gaseous ZnMe(CH2tBu) (name: methyl(neopentyl)zinc) was studied in ωB97M-V//ωB97X-D3(BJ), where its change in the cation's energy on relaxing from the neutral's geometry equals -0.52 eV.
Within r2SCAN + T-matrix and Boltzmann transport, interstitial O in zinc-blende AlP (space group F-43m) (charge -2, no free-carrier scattering, 1e20 defects/cm³) (remark: this method missed its lab check on dopants that give free carriers; the defect's scattering is probably a little low) is found to have a lattice thermal conductivity at 300 K (free paths limited by boundaries to 20 nm) of 9.50 W/(m K), a lattice thermal conductivity at 300 K (free paths limited by boundaries to 100 nm) of 18.0 W/(m K) and a lattice thermal conductivity at 300 K (free paths limited by boundaries to 1000 nm) of 31.8 W/(m K).
Within r2SCAN meta-GGA, Cl substituting for Ti at the coincidence interface of C54 TiSi2(001) with Si-terminated 3C-SiC(111) (one solute atom per 0.59 nm², matched at 3:7 surface cells, rotated by 10.7°, SiC strained by 1.6% and 1%, with a the shortest axis and c the longest) (remark: not checked against measurements; an idealized interface, with no sites tried inside the SiC; the two sides sheared, so it depends on the coverage; includes a transfer of charge that parted faces wouldn't have) is found to have a free-surface segregation energy from a substitutional site in bulk TiSi2 (negative if bound) (solute on the SiC fracture surface) of -7.25 eV.
A Ta atom (in Cl2Ta; bonded to 2 Cl, and to 3 O of the surface) of the adsorbed product of the step O-H* + (O)2TaCl3* → (O)3TaCl2* + HCl (earlier: TaCl5 binds at O-H and loses Cl as HCl, then the grafted group loses Cl as HCl to another O-H) on SiO₂ (amorphous, 4.1 surface OH per nm²) (coverage 0.69 per nm²) was studied in r2SCAN ΔSCF on r2SCAN+rVV10 geometries (remark: its lab check passed, but had no case like this; one small patch, and a learned potential made the glass; the surface is metastable, as it has a lower form; its calibration, in a metal, may not carry over; the product may have lower forms; less sure for a transition metal in a compound), where its core-level Ta 4f7/2 binding energy (from the vacuum level of the adsorbate-free surface, calibrated to one measured line) equals 33.27 eV.
titanium substituted for nickel at the coincidence interface of NiAl(110) and oxygen-terminated alpha-quartz SiO₂(0001) (substituting on the most compressed Ni site, one solute atom per 1.74 nm², matched at 15:8 surface cells, rotated by 30°, SiO2 strained by 2.9% and 0.8%) was studied in r2SCAN meta-GGA (remark: not checked against measurements; an idealized interface, with no sites tried inside the SiO2; the partner has distorted), where its segregation energy from a substitutional site in bulk NiAl (negative if bound) equals -1.26 eV.
Within DFT (PBEsol), migration of the Na_Mg–Vac_Mg pair in rock salt MgO (path: the lowest for long-range travel, charge -3) (remark: the pair may not be bound; a rival form or path lies close; not checked against measurements) is found to have a lowest principal value of the saddle's elastic dipole less the ground state's orientation average (positive if it expands the crystal) of -1.8 eV, a middle principal value of the saddle's elastic dipole less the ground state's orientation average (positive if it expands the crystal) of -1.7 eV and a highest principal value of the saddle's elastic dipole less the ground state's orientation average (positive if it expands the crystal) of 15.0 eV.
Within harmonic transition-state theory on optB88-vdW//rev-vdW-DF2, surface decomposition of Al(CH₃)₂BrCl* to Al(CH₃)₂Cl* + Br* on the Al termination of Al₃Ti(110) (remark: the same calculation in rev-vdW-DF2 missed its lab check on barriers; an adsorbate has partly split) is found to have a log10 of the backward rate constant in s⁻¹ (300 °C, per site at unit coverages) of 9.3.
TiCl₄ on an otherwise clean W(110) surface (coverage 0.88 per nm², intact) was studied in rev-vdW-DF2 (remark: at best metastable, as a reacted form is lower in r2SCAN+rVV10), where its shortest bond from adsorbate Ti to surface W equals 2.71 Å.
one Cu atom on free-standing monolayer h-BN with a six-atom hole (one ring) (where it lands) was studied in r2SCAN+rVV10 (remark: this method missed its lab check), where its distance from the sheet's mid-plane equals 0.01 Å.
Rh(CH₃CH(CH₂)CH₃)(CO)₂* + H* → Rh(CO)₂* + CH₃CH(CH₃)CH₃* on the Al/Rh-terminated RhAl(110) surface was studied in harmonic transition-state theory on RPBE//rev-vdW-DF2, where its log10 of the forward rate constant in s⁻¹ (200 °C, per site at unit coverages) equals 7.5, its log10 of the forward rate constant in s⁻¹ (300 °C, per site at unit coverages) equals 8.5, its log10 of the forward rate constant in s⁻¹ (400 °C, per site at unit coverages) equals 9.2 and its log10 of the backward rate constant in s⁻¹ (300 °C, per site at unit coverages) equals -0.8.
Within transition-state theory on ωB97M-V//r2SCAN+rVV10, the reaction C5H13O2Si* + H2O → C5H14O3Si + H* at a full inhibitor layer of trimethoxy(propyl)silane (bound by Si(nPr)(OMe)3 + H* → SiC5H13O2* + CH4O; 1.6 per nm²) on amorphous Ta2O5 with 4.7 OH per nm² (1.27 nm² cell, gas at 10 Pa) (remark: r2SCAN+rVV10 missed its lab check on layers' densities and losses; one patch of a glass that a learned potential made; other bonds change too; the slab has a lower form; with estimated vibrations) is found to have a log10 of the rate constant of the reaction from the adsorbed state in s⁻¹ (250 °C) of -11.4.
Within transition-state theory on r2SCAN+rVV10, the reaction Hf(NO3)4 → HfN4O12* (with its ring open) at a full inhibitor layer of acetylacetone (enol) (bound by Hacac → C5H7O2* + ½ H2; 2.7 per nm²), less one molecule per cell, on bare Cu(111) (1.48 nm² cell, gas at 10 Pa) (remark: not checked against measurements; an upper limit; with estimated vibrations) is found to have a log10 of the reaction probability per collision (250 °C) of 0.0.
Within r2SCAN on r2SCAN+rVV10 geometries, reacted SiMeCl3 (split into CH3Cl2Si (on O) and Cl (with no bond to the surface)) on Al₂O₃ (amorphous, 7.2 surface OH per nm²) (coverage 0.90 per nm²) (remark: one small patch, and a learned potential made the glass; the surface is metastable, as it has a lower form; other products may be lower) is found to have a shift of the vacuum level by the adsorbate (relative to the adsorbate-free surface) of 0.34 eV.
Within PBE0-D3(BJ)/SMD//B3LYP-D4, the aqueous cleavage of the Si-Si bond of SiH2(OH)-SiH2BH3⁻ (a cluster model of boron-doped silicon) by HF (3 further explicit waters, etchant at 1 mol/L, associative path) (remark: this method missed its lab check; the change with temperature is unreliable) is found to have a log10 of the Eyring rate per bond in s⁻¹ (80 °C, 1 mol/L of etchant) of -7.9.
Within DD-PBE0 on r2SCAN geometries, an additional Al atom dissolved in a-SiC:H (42% H) (charge +1, mean over cells) (remark: not checked against measurements; the glass is a bond-switching model; a lower path may be missing) is found to have a barrier to migrate 10 Å from its lowest site of 3.12 eV.
the gas-phase reaction [B(SiMe3)3]2 → 2 B(SiMe3)3 was studied in PBE0-D3(BJ) (remark: not checked against measurements; a species has a lower, rearranged form; the dimer is a loose pair), where its dissociation enthalpy at 298 K equals 65.1 kJ/mol and its reaction entropy at 298 K and 1 bar equals 235 J/(mol K).